First-principles data

Task: estimate the DFT-HSE06 result for a (100)-oriented PtSnTe surface (Pca2_1) (9.7 Å slab) (remark: doubtful: it includes the strain energy of another functional's geometry).
Answer: specific surface energy 0.83 J/m²

Task: estimate the DFT-r2SCAN result for a (010)-oriented Nb5Al surface (Cmmm) (20.4 Å slab).
Answer: specific surface energy 2.55 J/m²

Q: What does DFT-PBEsol give for the (100) surface of Y3PSb2 (I4/mmm) (6.3 Å film)?
A: The specific surface energy is 1.28 J/m².

Task: estimate the DFT-HSE06 result for a (010)-oriented TaSiC2 surface (Cm) (6.5 Å slab) (remark: doubtful: it includes the strain energy of another functional's geometry).
Answer: specific surface energy 1.95 J/m²

Q: What does DFT-HSE06 give for the (010) surface of BaCaFeN2 (C2/m) (4.9 Å film) (remark: not the ground state; doubtful: it includes the strain energy of another functional's geometry)?
A: The specific surface energy is 0.61 J/m².

Q: What does DFT-r2SCAN give for the (10-10) surface of Ti3Ni3Ge2Si (P-62m) (21.3 Å film)?
A: The specific surface energy is 2.37 J/m².

Q: What does TM give for a (110)-oriented ordered Hf0.5Ti1.5Pd surface (P4mm) (8.8 Å slab) (remark: doubtful: it includes the strain energy of another functional's geometry)?
A: The specific surface energy is 2.32 J/m².

Q: What does HISS give for a (100)-oriented Ga3NAsSb surface (Imm2) (3.7 Å slab) (remark: doubtful: it includes the strain energy of another functional's geometry)?
A: The specific surface energy is 0.38 J/m².